Computed values

the Ga_As defect near the HfO2-on-GaAs(110) interface (distance into GaAs from interface 1 of 5.2 Å, interface 1 being the upper (110) face of GaAs against HfO2, neighbours 4 Ga) was studied in HISS (remark: one site in one model; shallow levels aren't counted), where its equilibrium charge state with E_F = E_VBM of GaAs equals 1 e and its most stable defect charge when the Fermi energy is at the bottom of the GaAs conduction band equals -2 e. Within TASK, an O vacancy near the Al2O3/As-terminated GaAs(001) interface (2.2 Å into amorphous Al2O3 from interface 1, the upper As-terminated GaAs(001) face against Al2O3, site bonded to 4 Al) (remark: one site in one model; shallow levels aren't counted; a nearby site is lower; a lower state of another sort isn't counted; includes a wider rearrangement of the stack; a lower structure may be missing) is found to have an equilibrium charge state with E_F = E_VBM of GaAs of 2 e and a most stable defect charge when the Fermi energy is at the bottom of the GaAs conduction band of 0.00 e.